Simulation summary

[r2SCAN] AgHf2TeO8 [Cmmm]: magnetic moment = 0.0 μB per atom
[r2SCAN+U] PbZnCo2F8 [P2/m]: magnetic moment = 0.0 μB per atom
[r2SCAN] Ti2V4Al3N3 [C2/c]: magnetic moment = 0.0 μB per atom
[r2SCAN+U] TlCeMgBr6 [P-31c]: magnetic moment = 0.1 μB per atom
[r2SCAN] Mn2Hf3S8 [C2/m]: magnetic moment = 0.0 μB per atom
[r2SCAN] Li4RhIrO6 [C2]: magnetic moment = 0.0 μB per atom
[r2SCAN+rVV10] Y5GaBi2 [Pnma]: magnetic moment = 0.2 μB per atom
[r2SCAN+U] Eu2Cu(SO4)2(TeO3)2 [P-1]: magnetic moment = 0.6 μB per atom
[r2SCAN] TaMnNiPt [Pmmm]: magnetic moment = 0.5 μB per atom
[r2SCAN+U] Li2PuTiF8 [I-4]: magnetic moment = 0.5 μB per atom
[r2SCAN] Zr2TiInO [P4/mmm]: magnetic moment = 0.2 μB per atom
[r2SCAN] Ba2AmRuO6 [Fm-3m]: magnetic moment = 0.3 μB per atom
[r2SCAN] Ti3Ir2CuGa2Al [Amm2]: magnetic moment = 0.0 μB per atom
[r2SCAN+U] Li3VF6 [C2/c]: magnetic moment = 0.2 μB per atom
[r2SCAN+U] MnCrSb2O8 [Cmmm]: magnetic moment = 0.0 μB per atom
[r2SCAN] Na2MnTi2Se6 [C2/m]: magnetic moment = 0.5 μB per atom